According to rev-vdW-DF2//r²SCAN+rVV10, a neutral O atom on N's site in clean GaN(11-20) (1.14 nm² cell) (remark: r2SCAN+rVV10 missed its lab check; may include the trapping of the dopant's carrier; the dopant has lost some of that site's bonds) has a segregation energy from the fifth atomic layer to the second atomic layer (negative if favourable) of -0.56 eV. At the rev-vdW-DF2//r²SCAN+rVV10 level, a neutral N atom on C's site in H-covered 4H-SiC(11-20) (1.07 nm² surface cell) (remark: r2SCAN+rVV10 missed its lab check; includes a rearrangement of the surface; may include the trapping of the dopant's carrier) shows a segregation energy from the fifth atomic layer to the second atomic layer (negative if favourable) of 0.20 eV.